PBEsol on r²SCAN geometries predicts that substitutional indium on an tantalum site in a-Ni50Ta50 (mean over sites) (remark: the same calculation in r2SCAN missed its lab check; a learned potential made the glass; only 2 sites gave a value; sites were chosen for an easy hop of the host's atom) has an activation energy of the vacancy hop relative to Ta's own (barrier difference less binding) of -0.61 eV.